DFT results

An ordered monolayer of the silanetriol C12H25F3O3Si (O-H* + R-Si(OH)3 → O-Si(OH)2R* + H2O, R = 12,12,12-trifluorododecyl) on 4H-SiC(0001) slab whose top Si atoms each carry one OH (3.49 molecules per nm², 2 per cell) was studied in rev-vdW-DF2 (remark: not checked against measurements; on the hexagonally stacked one of this polytype's two terraces; the silanes aren't cross-linked), where its grafting energy per molecule from the vapour onto the ungrafted surface (favourable when negative) equals -1.41 eV and its reaction energy per unit area relative to the uncoated surface and gas-phase molecules (negative = favorable) equals -4.9 eV/nm².